Calculated properties

## NaCuC2 (P4/mmm, #123), +1% uniaxial strain along [100], other dimensions held
PBEsol results
total energy per atom referenced to zero strain: 0.220 meV/atom
uniaxial normal stress (compression negative): 0.411 GPa

## Co2Ni3Ag (P4/mmm, #123), -1.5% biaxial strain in the (001) plane
SevenNet-0 (machine-learned potential) results
total energy per atom referenced to zero strain: 3.211 meV/atom
average of the two in-plane principal stresses (tension taken as positive): -2.966 GPa

## ordered Sc0.5In0.5N (R-3m, #166), +0.8% biaxial strain in the (0001) plane
LDA results
total energy per atom referenced to zero strain: 2.117 meV/atom
average of the two in-plane principal stresses (tension taken as positive): 3.581 GPa

## Cd2Hg2ZnSe5 (R3m, #160), +1.2% biaxial strain in the (10-10) plane
LDA results
total energy per atom referenced to zero strain: 1.636 meV/atom
average of the two in-plane principal stresses (tension taken as positive): 0.818 GPa

## TiSi3C4 (Amm2, #38), +1% biaxial strain in the (001) plane
PET-OMat-S (machine-learned potential) results
total energy per atom referenced to zero strain: 2.178 meV/atom
average of the two in-plane principal stresses (tension taken as positive): 3.065 GPa

## ZnGa4P4S (R3m, #160), +0.5% biaxial strain in the (11-20) plane
MACE-MPA-0 (machine-learned potential) results
total energy per atom referenced to zero strain: 0.479 meV/atom
average of the two in-plane principal stresses (tension taken as positive): 0.731 GPa

## SnMo2S5Se (Cm, #8), -3% biaxial strain in the (001) plane
rVV10 results
remark: doubtful
total energy per atom referenced to zero strain: 12.24 meV/atom

## Na2Pd3O4 (Immm, #71), +2% uniaxial strain along [001]
PBEsol results
total energy per atom referenced to zero strain: 1.509 meV/atom
uniaxial normal stress (compression negative): 1.945 GPa

## CuSn4 (Ccce, #68), -2% uniaxial strain along [010]
PBEsol results
remark: doubtful
total energy per atom referenced to zero strain: 2.619 meV/atom

## tin(II) oxide (Pmn2_1, #31), +1.5% shear strain between [100] and [010]
r2SCAN+rVV10 results
total energy per atom referenced to zero strain: 0.090 meV/atom
shear stress: 0.099 GPa

## Sr2RuH6 (Fm-3m), +3% biaxial strain in the (001) plane
mBEEF results
total energy per atom referenced to zero strain: 7.385 meV/atom
average of the two in-plane principal stresses (tension taken as positive): 3.287 GPa

## Ga3AlAs2Sb2 (R3m, #160), -1% uniaxial strain along [1-100]
MACE-MPA-0 (machine-learned potential) results
total energy per atom referenced to zero strain: 0.567 meV/atom
uniaxial normal stress (compression negative): -0.677 GPa